DFT results

When the (Ta_Hf + Al_Hf) complex in monoclinic hafnium(IV) oxide in No. 14 (charge +1, spin 1/2, about C1 symmetry, nucleus: Hf with 7 O at 2.03 to 2.28 Å, 2.28 Å from the atom with the most spin) is calculated with PBEsol on HSE06 geometries (remark: a lower, rearranged state exists; the isotropic part lacks core polarization), the isotropic hyperfine coupling constant of ¹⁷⁷Hf is -12.6 MHz and the dipolar ¹⁷⁷Hf hyperfine coupling constant T (A∥ = a_iso + 2T) is -0.49 MHz.